First-principles data

Task: estimate the r²SCAN result for the (211) face of A15 BiNb$_3$.
Answer: surface energy 1.82 J/m2

Task: estimate the r²SCAN+rVV10 result for the (110) surface of Th2ZnGa3 [Fmmm].
Answer: surface energy 1.63 J/m2

Q: What does r²SCAN give for the (10$\bar{1}$4) face of Pb$_2$SbI [#166]?
A: The surface energy is 0.23 J/m2.

Q: What does r²SCAN give for the (100) face of TaCu$_2$AgSe$_4$ [#111]?
A: The surface energy is 0.42 J/m2.

Task: estimate the r²SCAN result for the (110) surface of Cs12MnIr3F28 [Immm].
Answer: surface energy 0.17 J/m2

Q: What does r²SCAN give for the (211) surface of B2 ScAg [Pm-3m]?
A: The surface energy is 1.36 J/m2.

Q: What does r²SCAN give for the (10$\bar{1}$1) face of Ni$_5$Sc [#191]?
A: The surface energy is 2.22 J/m2.

Q: What does r²SCAN+rVV10 give for the (11$\bar{2}$2) face of Cr$_3$Ta$_2$Si [#194] (spin-unpolarized)?
A: The surface energy is 3.63 J/m2.

Q: What does r²SCAN give for the (10$\bar{1}$) face of Nb$_2$HfUC$_4$ [#10]?
A: The surface energy is 1.78 J/m2.

Task: estimate the r²SCAN result for the (010) face of W$_2$ScAuO$_8$ [#13].
Answer: surface energy 0.28 J/m2

Q: What does r²SCAN give for the (130) surface of BaPtIn2 [Cmcm]?
A: The surface energy is 0.68 J/m2.

Task: estimate the r²SCAN result for the (010) face of BeZnGe$_2$N$_4$ [#7].
Answer: surface energy 1.97 J/m2

Task: estimate the vdW-DF-cx result for the (102) face of HfTe$_3$ [#11] (remark: perhaps lowered by a distortion).
Answer: surface energy 0.36 J/m2

Q: What does r²SCAN+rVV10 give for the (001) face of W$_7$AgSe$_{16}$ [#8]?
A: The surface energy is 0.19 J/m2.

Q: What does r²SCAN give for the (010) face of Ti$_3$Zr$_2$Pb$_5$O$_{15}$ [#8]?
A: The surface energy is 0.96 J/m2.

Q: What does r²SCAN give for the (310) surface of Ni3ZnN [Pm-3m] (no spin)?
A: The surface energy is 1.81 J/m2.